According to ωB97M-V//ωB97X-D3(BJ), the gas-phase ion-pair formation e⁻ + ZrCl3(NMe2) → ZrCl2(NMe2)⁺ + Cl⁻ + e⁻ (remark: not checked against measurements) has a thermochemical reaction threshold ΔE(0 K) of 8.23 eV. According to r²SCAN + transition-state theory, interstitial H in amorphous In-Ga-Zn oxide (In:Ga:Zn = 10:1:1) (177-atom sample no. 3) (remark: a learned potential made the glass; the activation energy is too high, to judge by measurements) has an activation energy for defect diffusion (charge +1, 100–400 °C) of 1.20 eV and a log10 D_0 (cm²/s), q = +1, 100–400 °C of -1.3. At the ωB97M-V//r²SCAN+rVV10 level, the reaction MoCp2H2 → MoH(C5H5)2* + H* (MoCp2H2 = bis(cyclopentadienyl)dihydridomolybdenum) on OH-terminated amorphous Al2O3 (7.2 OH nm⁻²) (1.11 nm² cell) (remark: not checked against measurements; one patch of a glass that a learned potential made; the slab has a lower form) shows a reaction energy to the adsorbed products, relative to the separated reactants of 0.56 eV. At the rev-vdW-DF2 level, the band of the umbrella of CH3 bonded to N (3 modes per cell) at the reacting site after the step N-H* + Hf(NEtMe)4 → N-Hf(NEtMe)3* + HNEtMe on α-cristobalite SiO2(101) surface with 4.9 NH2/nm² (1.6 nm² cell) (remark: not checked against measurements; one of several forms of this termination; the product may have lower forms) shows an IR intensity per cell with the field normal to the surface of 0.8 km/mol. According to PBEsol, (20-25)/(20-25) symmetric tilt interface with common [1-210] axis between two grains of hcp Re (remark: the same calculation in r2SCAN missed its lab check; a lower structure may exist) has a specific grain boundary energy of 1.350 J/m^2. At the LAK on r²SCAN geometries level, an O atom (bonded to 1 Ga and 2 Zn; 3.10 Å from the defect) at an O vacancy holding one H (charge +1; as H on metal; the missing O was bonded to 2 Ga and 1 Zn; nearest metals Ga at 1.8 Å, Zn at 1.9 Å, Zn at 2.5 Å, Ga at 3.2 Å and Zn at 3.6 Å) in amorphous ternary oxide containing gallium and zinc in a mole ratio of 1 to 2 (remark: such values missed their lab check; a learned potential made the glass; includes a lasting rearrangement of the glass) shows a ¹⁷O quadrupole coupling constant (C_Q) of 5.30 MHz. According to PBEsol ΔSCF on r²SCAN+rVV10 geometries, a surface O atom (bonded to 2 H and Hf; donating an H bond to O; 0.4 Å above the adsorbate-free surface's top heavy atom) beside reacted EtCOOH (split into C3H5O2 (on Hf) and H (on O)) on hydroxylated monoclinic HfO2(-111), with 2.3 terminal OH and 2.3 bridging OH per nm² (coverage 0.76 per nm²) (remark: its lab check passed, but had no case like this; other products may be lower) has an O 1s core ionization energy (relative to the vacuum level of the surface with no adsorbate, calibrated using one experimental peak) of 538.36 eV and a ΔE_B(O 1s) relative to the substrate line of 3.02 eV. According to r2SCAN, interstitial F in OsAl [Pm-3m] (most stable site, F next to 2 Al and 2 Os, F taken from F2 gas) (remark: not checked against measurements) has an energy of solution ΔE_sol (ZPE not included) of 1.15 eV and a solution energy E_sol including zero-point energy of 1.18 eV.